Calculated properties

Crystal	Symmetry	Method	Remark	Dissociation barrier of adsorbed N$_{2}$ (r2SCAN) [eV]	r2SCAN N$_{2}$(g) dissociative chemisorption barrier [eV]	Final-state energy for N$_{2}$ dissociation onto adjacent sites (r2SCAN) [eV]	r2SCAN transition-state energy for N$_{2}$ dissociation [eV]
Co$_{4}$Al$_{3}$Ge(001)	#47	DFT-r2SCAN	on the CoAl side of (001), next to Al and Co	2.21	1.41	-0.69	1.409